DFT results

HSE run on tetragonal Zn2Ni4La [No. 139], (100)-oriented surface, 9.3 Å film finished: computed band gap = 0.00 eV
r2SCAN+SOC run on tetragonal Nb2ZrHfSi2 [No. 107], (100)-oriented surface, 7.6 Å film (remark: doubtful: it includes the strain energy of another functional's geometry) finished: γ_surf = 2.52 J m⁻²
r²SCAN run on Zr2GeSiO8 [P2/m] finished: mean nearest-neighbour (NN) distance of zirconium for a coordination number of 6 = 2.079 Å
PBEsol+DMFT run on MnAu2Ga [Fm-3m] finished: long-time d-shell moment in the paramagnet (maximum over sites) = 3.729 μB, largest instantaneous d-electron local moment = 3.832 μB
r²SCAN run on monoclinic Hg4CdZnS2Se4 [No. 8] finished: cell volume per atom = 27.0 A^3/atom
r2SCAN+rVV10 run on tetragonal Ni3Pd3GeSi5 [No. 99], neutral interstitial oxygen (O(i)), 48-atom cell finished: near-Fermi-level density of states (DOS, window half-width ≈ 0.4 eV) = 0.290 states/eV per atom
r2SCAN+rVV10 run on hexagonal W3S2Se4 [No. 187] finished: computed band gap = 0.76 eV
r²SCAN run on orthorhombic BiHf2Sc2As [No. 74] finished: near-Fermi-level density of states (DOS, window half-width ≈ 0.4 eV) = 0.738 states/eV per atom, mixing enthalpy with respect to P4/nmm ScHfBi and P4/nmm ScHfAs = 49.58 meV per atom
HSE run on orthorhombic W3Nb [No. 71] finished: near-Fermi-level density of states (DOS, window half-width ≈ 0.4 eV) = 0.322 states/eV per atom
r²SCAN run on tetragonal Sn7C [No. 115] finished: cell volume per atom = 29.9 A^3/atom
N12 run on cubic GaAlCr12Ge2 [No. 202] (remark: doubtful: it includes the strain energy of another functional's geometry) finished: mixing enthalpy with respect to Pm-3 Cr6GaGe and Pm-3 Cr6AlGe = -0.769 meV per atom
HSE run on triclinic PtGe2 [No. 2], neutral platinum on the germanium site (Pt(Ge)) (site 1 of 2), 36-atom cell, Ge-rich (remark: doubtful: it includes the strain energy of another functional's geometry) finished: formation energy E_f = 1.78 eV
r²SCAN run on orthorhombic Pd2Ni2PtZr [No. 44] finished: computed band gap = 0.00 eV
HSE run on RhAg8 [I4/mmm] finished: cell volume per atom = 17.1 A^3/atom
r²SCAN run on Mg2Sc6O [Fm-3m], (111) surface, 20.8 Å film finished: γ_surf = 1.26 J m⁻²
GGA-PBEsol run on hexagonal SnInSb [No. 186], (11-20)-oriented surface, 8.5 Å film finished: γ_surf = 0.47 J m⁻²
r2SCAN-L run on MgWPt2 [P4/mmm] finished: near-Fermi-level density of states (DOS, window half-width ≈ 0.4 eV) = 0.504 states/eV per atom
LDA run on rhombohedral VCu3STe3 [No. 160] finished: cell volume per atom = 22.7 A^3/atom
v2-sregTM run on rhombohedral Ir6Nb7 [No. 166], (10-11)-oriented surface, 13.4 Å film finished: near-Fermi-level density of states (DOS, window half-width ≈ 0.2 eV) = 1.032 states/eV per atom
optPBE-vdW run on Zr2TiVN4 [R3m], (11-20) surface, 7.7 Å film (remark: doubtful: it includes the strain energy of another functional's geometry) finished: γ_surf = 2.50 J m⁻²
vdW-DF3-opt1 run on orthorhombic WNb11 [No. 71] finished: computed band gap = 0.00 eV
OFR2 run on cubic GaCuZr [No. 216], neutral vacancy on the zirconium sublattice (V(Zr)), 48-atom cell, from the pure elements (remark: doubtful: it includes the strain energy of another functional's geometry) finished: formation energy E_f = 4.29 eV
vdW-DF3-opt2 run on CuPd2Hf, film with its surfaces parallel to the (100) planes, about 8 Å thick ({110} on the underlying tetragonal axes), with Au for the outermost Cu finished: vacuum work function = 4.69 eV
HSE run on tetragonal RhCaSi [No. 129], (100)-oriented surface, 10.2 Å film finished: vacuum work function = 3.43 eV